| Formula | Symmetry | System | Method | Electron affinity [eV] |
|---|---|---|---|---|
| NaFeF3 (sodium iron trifluoride) | Cmcm | (011) face, outermost layer F, subsurface F and F, from the bulk band edges | r2SCAN+U | 2.7 |